DFT results

Within DFT (PBEsol), Ni at the Au position in δ-AuSn (P63/mmc) (1 in every 16 substituted) (remark: doubtful) is found to have an average DOS within approximately ±0.4 eV of the Fermi level of 0.324 states/eV per atom.
A neutral Fe vacancy defect in rhombohedral Mg2FeCo3 (R-3m) (24-atom host supercell) was studied in r2SCAN meta-GGA, where its average DOS within approximately ±0.4 eV of the Fermi level equals 0.662 states/eV per atom, its spin polarisation near the Fermi level equals -50.04 %, its total spin moment per cell equals 26.6 Bohr magnetons and its largest atomic spin magnetic moment equals 2.886 Bohr magnetons.
Within DFT-LDA, P at the As position (next to 6 Rh and 3 Sc) in trigonal ScRhAs (P31m) (1 in every 9 substituted) is found to have an average DOS within approximately ±0.4 eV of the Fermi level of 0.661 states/eV per atom.
tetragonal YMn2B2 (I4/mmm) was studied in r2SCAN+rVV10, where its average DOS within approximately ±0.4 eV of the Fermi level equals 0.452 states/eV per atom, its spin polarisation near the Fermi level equals -17.54 % and its largest atomic spin magnetic moment equals 2.198 Bohr magnetons.
Within r2SCAN+rVV10, Zn at the Cu position in orthorhombic BaCu2Al3 (Cmcm) (1 in every 8 substituted) is found to have an average DOS within approximately ±0.4 eV of the Fermi level of 0.247 states/eV per atom.
Within HSE06 hybrid DFT, Zr2Ti2Fe2As3 (Amm2) is found to have an average DOS within approximately ±0.4 eV of the Fermi level of 0.513 states/eV per atom.
Within DFT (PBEsol), Ta at the Y position in tetragonal YRuSn3 (I4mm) (1 in every 5 substituted) is found to have an average DOS within approximately ±0.4 eV of the Fermi level of 0.488 states/eV per atom.
cubic CrIr3 (Pm-3m) was studied in DFT-LDA, where its average DOS within approximately ±0.4 eV of the Fermi level equals 0.813 states/eV per atom, its spin polarisation near the Fermi level equals 34.92 % and its largest atomic spin magnetic moment equals 1.490 Bohr magnetons.
Within DFT (PBEsol), tetragonal ZrTa3C4 (I4/mmm) is found to have an average DOS within approximately ±0.4 eV of the Fermi level of 0.300 states/eV per atom.
monoclinic Au5Ag2Cu (C2/m) was studied in AM05, where its average DOS within approximately ±0.4 eV of the Fermi level equals 0.296 states/eV per atom.
Neutral interstitial Cr in tetragonal CrSnO4 (I-4m2) (30-atom host supercell) was studied in r2SCAN meta-GGA (remark: doubtful), where its average DOS within approximately ±0.4 eV of the Fermi level equals 0.123 states/eV per atom, its spin polarisation near the Fermi level equals 100 %, its total spin moment per cell equals 16 Bohr magnetons and its largest atomic spin magnetic moment equals 2.414 Bohr magnetons.
Within r2SCAN meta-GGA, a neutral Se vacancy defect in tetragonal BaAg2InSe4 (I-42m) (32-atom host supercell) is found to have an average DOS within approximately ±0.4 eV of the Fermi level of 0.211 states/eV per atom.